First-principles data

We ran transition-state theory on r2SCAN+rVV10 on the reaction O-SiH2(NEt2)* + NH2 → O-SiH(NEt2)* + NH3 (hydrogen abstraction by a radical; following O-H* + SiH2(NEt2)2 → O-SiH2(NEt2)* + HNEt2; the grafted Si is bonded to one O of the surface) on α-cristobalite SiO2(101) surface with 4.9 single silanol groups/nm² (calculated in a cell of 1.63 square nanometers) (remark: not checked against measurements; depends by tenths of an eV on whether the radical is hydrogen-bonded; depends on whether the radical takes a hydrogen bond) and found that its log10(r/s⁻¹) per free site from the gas at 1 Torr and 200 °C is 4.9, its log10(r/s⁻¹) per free site from the gas at 1 Torr and 300 °C is 4.4, its log10(r/s⁻¹) per free site from the gas at 1 Torr and 400 °C is 4.1, its log10 of the rate constant (s⁻¹) for reaction from the adsorbed state at 100 °C is 11.3, its log10 of the rate constant (s⁻¹) for reaction from the adsorbed state at 200 °C is 11.4 and its log10 of the rate constant (s⁻¹) for reaction from the adsorbed state at 300 °C is 11.5.
When the etch step (*Si)(*SiH)SiF2 + HCl(g) → (*Si)SiClF2 + *SiH2 (HCl breaking the Si-Si chain bond; once the site has reacted with 1 HF) on Si(110), with one H on each top Si atom (1.25 nm² cell) is calculated with transition-state theory on HSE06-D3(BJ)//r2SCAN+rVV10 with a CCSD(T) cluster correction (remark: r2SCAN+rVV10 missed its lab check on barriers), the log10(r/s⁻¹) for barrier crossing per vacant site from the gas at 1 Torr and 25 °C is -22.1, the log10(r/s⁻¹) for barrier crossing per vacant site from the gas at 1 Torr and 250 °C is -11.4, the log10(r/s⁻¹) for barrier crossing per vacant site from the gas at 1 Torr and 600 °C is -5.6, the log10 of the rate constant in s⁻¹ for reaction from the adsorbed state at 25 °C is -15.6 and the log10 of the rate constant in s⁻¹ for reaction from the adsorbed state at 250 °C is -3.9.
When the reaction GeH4(g) + H* → GeH3* + H2(g) (exchange with a surface group; the molecule's Ge atom gives one of its own H atoms to the leaving group, and takes the surface's) at a surface Si atom on H-terminated Si0.5Ge0.5(001)-(2×1) at the in-plane lattice parameter of Si (−2.0% strain) (cell cross-section 2.36 nm² parallel to the surface) is calculated with transition-state theory on RPBE//r2SCAN+rVV10 (remark: not checked against measurements; a lower path may exist; one random arrangement of the alloy), the log10(rate/s⁻¹) per free site from the gas at 1 Torr, 400 °C is -11.3, the log10(rate/s⁻¹) per free site from the gas at 1 Torr, 600 °C is -7.5, the log10(rate/s⁻¹) per free site from the gas at 1 Torr, 800 °C is -5.1 and the log10(rate/s⁻¹) per free site from the gas at 1 Torr, 1000 °C is -3.4.